Calculated properties

formula & symmetry & case & functional & remark & result \\
\hline
magnesium gadolinium aluminum sulfide MgGd$_{3}$AlS$_{7}$ & #173 & neutral V$_{\mathrm{S}}$ center (site 1 of 3), 24-atom cell & PBEsol+SOC & doubtful & total spin magnetic moment of the cell 41.72 μ_B; highest spin magnetic moment among all atomic sites 6.731 μ_B; highest atom-resolved orbital moment m$_{L}$ in absolute value 0.058 μ_B \\
FrMnF3 & Pm-3m & Cr substituting for Mn, 1 in 6 & DFT (r2SCAN) & - & total spin magnetic moment of the cell 1 μ_B; highest spin magnetic moment among all atomic sites 4.393 μ_B \\
WMoS$_{2}$Se$_{2}$ & #10 & - & r2SCAN+D3(BJ) & - & E$_{f}$ -0.85 eV atom⁻¹ \\
indium gallium aluminum antimonide InGa$_{2}$Al$_{3}$Sb$_{6}$ & #6 & neutral V$_{\mathrm{Ga}}$ center (site 1 of 2), 48-atom cell & DFT (LDA) & - & theoretical largest energy gap near the Fermi level 0.404 eV; theoretical E$_{gap}$ (HOMO-LUMO) 0.000 eV \\
fergusonite gadolinium tantalate & #15 & La$_{\mathrm{Gd}}$ center, 1 in 4 & SOGGA & - & total spin magnetic moment of the cell 21 μ_B; highest spin magnetic moment among all atomic sites 6.788 μ_B \\
CoCu$_{3}$Al$_{4}$ intermetallic & #123 & (1 1 0) face, 6.2 Å film & hybrid DFT (HSE06) & - & theoretical VBM–CBM gap 0.00 eV \\
C14 YbOs$_{2}$ & - & Y$_{\mathrm{Yb}}$ center, 1 in 12 & rMS-RPBEl & - & mean density of states in a window of roughly ±0.4 eV centred on E$_{F}$ 0.955 states/eV per atom \\
tantalum titanium vanadium carbide Ta$_{3}$TiV$_{2}$C$_{6}$ & #156 & neutral Vac$_{\mathrm{Ta}}$ center (site 3 of 3), 48-atom cell & DFT (r2SCAN) & - & mean density of states in a window of roughly ±0.4 eV centred on E$_{F}$ 0.331 states/eV per atom \\
scandium iron silicide Sc$_{2}$FeSi$_{2}$ & #12 & (0 1 0) face, 5.9 Å film & PBEsol+DMFT & - & largest long-lived d-shell local moment in the paramagnetic state 1.640 μ_B; largest instantaneous d-shell magnetic moment 2.198 μ_B \\
rhombohedral bismuth ferrite & - & Sc$_{\mathrm{Fe}}$ center, 1 in 8 & TASK & - & total spin magnetic moment of the cell 5 μ_B; highest spin magnetic moment among all atomic sites 4.158 μ_B \\
ZrTa2 & P63/mmc & W substituting for Ta (6-fold site), 1 in 24 & PET-MAD-S 1.6 (machine-learned potential) & - & substitutional energy -0.07 eV \\
lanthanum palladium oxide LaPd$_{2}$O$_{4}$ & #88 & - & vdW-DF-C09 & - & mean density of states in a window of roughly ±0.4 eV centred on E$_{F}$ 0.558 states/eV per atom \\
cesium aluminum selenide CsAlSe$_{2}$ & #15 & (0 0 1) face, 5.5 Å film & DFT (r2SCAN) & - & VBM depth below vacuum 4.95 eV \\
monoclinic zirconia & - & (0 0 1) face, 10.4 Å film & HSE06@PBE & - & VBM depth below vacuum 8.25 eV \\
MgLa$_{3}$Al$_{2}$ intermetallic & #164 & (11$\bar{2}$0) face, 8.0 Å film & hybrid DFT (HSE06) & - & WF 3.26 eV \\
ScSbTe & #139 & (1 0 0) face, 10.3 Å film & DFT (r2SCAN) & - & mean NN distance 2.938 Å; film thickness measured between the outermost atomic centers 8.960 Å; shortest interatomic distance 2.848 Å \\
Ba2La2NiTe2O12 & R-3 & neutral O vacancy (next to 1 Te), 38-atom cell & hybrid DFT (HSE06) & - & theoretical largest energy gap near the Fermi level 2.929 eV; theoretical E$_{gap}$ (HOMO-LUMO) 2.929 eV; total spin magnetic moment of the cell 4 μ_B; highest spin magnetic moment among all atomic sites 1.758 μ_B \\
platinum bismuth antimonide Pt$_{16}$BiSb & #12 & - & OFR2 & - & mean density of states in a window of roughly ±0.4 eV centred on E$_{F}$ 0.987 states/eV per atom \\
SnGe5 & Cm & As substituting for Sn, 1 in 6 & DFT (LDA) & doubtful: it includes the strain energy of another functional's geometry & substitutional energy 0.41 eV \\
InAl2NP2 & I-4m2 & (100) surface, 3.7 Å film & HISS & - & VBM depth below vacuum 5.38 eV \\
Ti$_{2}$TaNb$_{3}$ intermetallic & #2 & (0 1 0) face, 16.0 Å film & hybrid DFT (HSE06) & - & WF 3.64 eV \\
Ba$_{8}$Ir$_{4}$Cu$_{3}$Au intermetallic & #160 & - & DFT (LDA) & doubtful: it includes the strain energy of another functional's geometry & E$_{f}$ -0.02 eV atom⁻¹ \\
HgZnS2 & Pna21 & (010) surface, 11.9 Å film & EV93 & - & VBM depth below vacuum 5.55 eV \\
GeSi$_{15}$ & #25 & neutral V$_{\mathrm{Si}}$ center (site 10 of 11), 32-atom cell & hybrid DFT (HSE06) & - & theoretical E$_{gap}$ (HOMO-LUMO) 0.000 eV \\
Pb2CdTe3 & Immm & - & r2SCAN+rVV10 & - & volume 31.9 Å³ per atom \\
ZrNb$_{2}$Mo intermetallic & #123 & (1 1 0) face, 4.6 Å film & DFT (r2SCAN) & - & surface energy γ 2.10 J/m² \\
yttrium zirconium bismuth antimonide Y$_{4}$Zr$_{4}$Bi$_{3}$Sb & #38 & - & DFT (r2SCAN) & - & mean density of states in a window of roughly ±0.4 eV centred on E$_{F}$ 0.907 states/eV per atom; E$_{mix}$ (ref. YZrSb and YZrBi, both I4/mmm) 1.162 meV per atom \\
tungsten aluminum carbide W$_{5}$Al$_{2}$C$_{3}$ & #166 & - & rev-vdW-DF2 & doubtful: the cell's symmetry or starting geometry may have kept it from a lower structure & mean density of states in a window of roughly ±0.4 eV centred on E$_{F}$ 0.656 states/eV per atom \\
Ti5Co6Ni & Immm & (001) surface, 17.8 Å film & hybrid DFT (HSE06) & - & theoretical VBM–CBM gap 0.00 eV \\
lanthanum vanadium nitride LaVN$_{2}$ & #144 & P$_{\mathrm{N}}$ center, 1 in 18 & DFT-PBEsol & - & mean density of states in a window of roughly ±0.4 eV centred on E$_{F}$ 0.624 states/eV per atom \\
TaRh2Al & I4/mmm & neutral Al vacancy, 32-atom cell & TASK & - & mean density of states in a window of roughly ±0.4 eV centred on E$_{F}$ 0.339 states/eV per atom \\
CoCuCr2O8 & C2/m & - & DFT (r2SCAN) & - & photon energy at which the absorption coefficient reaches 10 μm⁻¹ 0.700 eV; reflectance R at λ = 589 nm 31.23 %; 589 nm refractive index 2.808; imaginary refractive index (589 nm) 1.353; 193 nm refractive index 1.693; imaginary refractive index (193 nm) 1.502 \\